CoFe (space group Pm-3m), in shear on (110) along [001], other stresses relaxed by r2SCAN (remark: the same calculation in PBEsol missed its lab check; in PBEsol an instability sets in before the peak) => ideal shear strength (first peak of the true stress) 21.5 GPa